Calculated properties

1. Cs<sub>2</sub>AuSb (space group No. 63): DFT (r2SCAN) cell parameter a 11.73 Å, length of lattice vector b 7.990 Å, unit-cell parameter c 7.285 Å
2. IrCu, (110) film, about 8 Å thick ({110} on the underlying tetragonal axes), with Ru for the outermost Cu: DFT (r2SCAN) density of states N(E) averaged over approximately E<sub>F</sub> ± 0.2 eV 1.223 states/eV per atom